one N atom on free-standing graphene with a V_6 pore whose 6 edge carbons are each capped by one H, translocation transition state | HSE06-D3(BJ) on r2SCAN+rVV10 geometries (remark: bonds of the sheet break open) | net spin moment 1 μB
an In vacancy near the interface of HfO2 on In-terminated InAs(001), 3.5 Å into the InAs from interface 2, the lower cation-terminated (001) face of InAs against HfO2, at a site bonded to 4 As | HSE06 hybrid DFT (remark: one site in one model) | net magnetic moment (spin only) in charge state 0 1 μB | smallest As-As interatomic distance across the vacant site (charge state 0) 3.61 angstrom | largest atomic Hirshfeld spin population, on As, charge state 0 0.71 μB